Simulation summary

Compound  Space group  System  Method  Remark  G_bal/G_bal,clean along the same crystal direction
TiSi2  Fddd  free-standing 1.07 nm thick (001) film, with a the shortest axis and c the longest, 5 atomic layers, with 5.1 Cl atoms/nm² adsorbed in an ordered layer on the top face, 300 K, current along [100]  PBEsol on rescaled r²SCAN geometries  not checked against measurements; for the clean film: functionals differ widely on its moments  0.804